Computed values

We ran r²SCAN+rVV10 on CaHgMo2O8 (P2/c) and found that its volume is 12.8 A^3/atom.
When TbEr3Br6 (P2/m, monoclinic) is calculated with r²SCAN+rVV10, the volume is 30.4 A^3/atom.